Q: What does r²SCAN+D3(BJ) give for O-site F (next to 1 Ir) in Ba₂IrO₄ (I4/mmm) (1 out of 20)?
A: The energy of substitution is -1.57 eV.